Calculated properties

the reaction BHOC(CH3)(CHC(CH3)(O))* → BOC(CH3)(CHC(CH3)(O))* + H* on Ir(100) was studied in r2SCAN+rVV10//rev-vdW-DF2 (remark: not checked against measurements), where its reaction energy at infinite separation of the adsorbed species equals -1.13 eV.
the reaction SiHCl3* → SiCl3* + H* on Si-terminated Mo3Si(110) precovered with 8.9 C per nm² (1.35 nm² cell) was studied in r2SCAN+rVV10//rev-vdW-DF2 (remark: not checked against measurements; the surface itself rearranges; an adsorbed state may be short-lived; may include a further rebuilding of the surface), where its reaction energy at infinite separation of the adsorbed species equals -1.09 eV.